tetragonal P2Rh5Sc2 [P4/mmm], neutral interstitial boron, 36-atom cell by optB88-vdW -> electronic DOS in a window of about ±0.4 eV centered on the Fermi energy 0.490 states/eV per atom
LaPt4Zn6 [P-6m2], Ag substituting for Zn (11-fold site), 1 in 18 by rev-vdW-DF2 -> electronic DOS in a window of about ±0.4 eV centered on the Fermi energy 0.368 states/eV per atom
orthorhombic Co4MoRhRuTa [Amm2] by DFT-HSE06 -> calculated electronic band gap 0.00 eV
tetragonal Pd3RhSc4 [P4/mmm], (110) facet, 4.5 Å film by DFT-HSE06 -> WF 3.39 eV
monoclinic AgCuSnTe3 [P2_1/m], neutral copper vacancy, 24-atom cell by DFT-HSE06 (remark: doubtful: the cells may differ in a second way, such as a distortion that only some of them made, so their differences needn't come from the stated change) -> electronic DOS in a window of about ±0.4 eV centered on the Fermi energy 0.408 states/eV per atom
monoclinic CdPb6S8Sn [P2/m], neutral tin-on-sulfur antisite (next to 1 Cd and 5 Pb), 32-atom cell, from the pure elements by SCAN+rVV10 (remark: doubtful: it includes the strain energy of another functional's geometry) -> energy of formation 2.81 eV
tetragonal As2Zn [P4_32_12], (001) facet, 9.7 Å film by DFT-r2SCAN -> calculated electronic band gap 1.34 eV [expt.: bulk As2Zn (P21/c): band gap 0.92 eV]
FrHPo [Amm2], S substituting for Po, 1 in 12 by DFT-r2SCAN -> calculated HOMO-LUMO gap 0.000 eV
orthorhombic AsGa3NSb [Imm2], (010) facet, 5.9 Å film by DFT-PBEsol -> WF 4.42 eV
triclinic LaO5TiY [P1], neutral titanium-on-lanthanum antisite, 32-atom cell by DFT-HSE06 -> calculated largest energy gap near the Fermi level 3.154 eV, calculated HOMO-LUMO gap 1.906 eV, net spin magnetisation per cell 1 Bohr magnetons, max. atomic spin moment ms 0.711 Bohr magnetons
triclinic As2ClCu2F9 [P1], middle pair by DFT (LDA) (remark: not the ground state; doubtful: it includes the strain energy of another functional's geometry) -> pair interaction energy E_int (negative values indicate attraction) -0.298 eV
trigonal Pd2Pt3Zn4 [P-3m1] by DFT-PBEsol -> calculated electronic band gap 0.00 eV
tetragonal Ga2MgSrZn [I-4m2] by DFT-r2SCAN -> cell parameter a 4.405 Å, c-axis lattice parameter 11.29 Å
monoclinic Mo3S5Se5W2 [Cm], two-dimensional structure, 1 layer by vdW-DF2 (remark: doubtful) -> ionisation energy 5.95 eV
Ba2SiO2S2 [P21/m], (010) surface, 9.1 Å film by DFT-HSE06 -> mean NN distance 2.050 Å, vertical distance between the film's topmost and bottommost nuclei 7.967 Å, minimum interatomic distance 1.615 Å
monoclinic MoS2Se6W3 [Cm], neutral selenium-on-sulfur antisite, 24-atom cell by r2SCAN+D3(BJ) -> mean outward relaxation of the nearest neighbours around the defect 0.023 Å, largest atomic shift in the host crystal 0.025 Å
monoclinic Cd5S2Se3 [C2], (100) facet, 9.5 Å film by DFT-r2SCAN -> surface energy per unit area 0.73 J m-2
orthorhombic GaScY [Pnma], (001) facet, 8.2 Å film by DFT-r2SCAN -> WF 2.81 eV
monoclinic AlCaGaIr [C2/m], (001) facet, 14.2 Å film by DFT-HSE06 (remark: doubtful: it includes the strain energy of another functional's geometry) -> surface energy per unit area 1.06 J m-2
tetragonal AlCuTe2 [I-42d], titanium on the aluminum site, 1 in 8 by DFT-r2SCAN -> cell parameter a 6.040 Å, c-axis lattice parameter 12.07 Å, average distance from the impurity site to the 4 nearest atoms 2.699 Å, relative change in volume per atom 0.466 %
cubic MoW3 [Fm-3m] by DFT-PBEsol (remark: doubtful) -> electronic DOS in a window of about ±0.4 eV centered on the Fermi energy 0.565 states/eV per atom
YRh4Ge2 [P42/mnm], (001) surface, 9.6 Å film by DFT-r2SCAN -> electronic DOS in a window of about ±0.2 eV centered on the Fermi energy 0.886 states/eV per atom
rhombohedral Cd2HgO3 [R-3m], (11-20) facet, 3.4 Å film by vdW-DF2 -> surface energy per unit area 0.71 J m-2
tetragonal AgIn2NaTe4 [I-42m], silicon on the indium site, 1 in 10 by DFT-r2SCAN -> cell parameter a 6.422 Å, c-axis lattice parameter 13.87 Å, average distance from the impurity site to the 4 nearest atoms 2.582 Å, relative change in volume per atom -0.647 %
trigonal CTa2 [P-31m], (10-11) facet, 10.1 Å film by DFT-PBEsol -> WF 3.37 eV
monoclinic As8CdSi4Zn3 [C2] by MS1 -> direction-averaged hole mass mh (harmonic mean) 0.210 mₑ
tetragonal Al5CoCu3Ni [P4mm], neutral copper vacancy (site 1 of 3), 40-atom cell, from the pure elements by DFT-PBEsol -> energy of formation 0.36 eV
tetragonal CuVZn6 [P4/mmm], neutral vanadium vacancy, 32-atom cell by BEEF-vdW -> electronic DOS in a window of about ±0.4 eV centered on the Fermi energy 0.384 states/eV per atom, spin polarization around the Fermi energy 9.08 %, net spin magnetisation per cell 1.452 Bohr magnetons, max. atomic spin moment ms 0.785 Bohr magnetons
GeSi4C5 [C2], neutral Li interstitial, 40-atom cell, from the pure elements by rev-vdW-DF2 (remark: doubtful: it includes the strain energy of another functional's geometry) -> energy of formation 2.09 eV
tetragonal CoFeNiPd [P4mm] by PET-OMat-S (machine-learned potential) -> mean atomic volume 12.3 A^3/atom
Ta3MoN4 [P2/m], As substituting for N (next to 1 Mo and 5 Ta), 1 in 16 by PET-MAD-S 1.6 (machine-learned potential) -> substitutional energy 3.76 eV
stannite Cu2HgSnTe4, palladium on the mercury site, 1 in 4 by DFT-r2SCAN -> substitutional energy 0.24 eV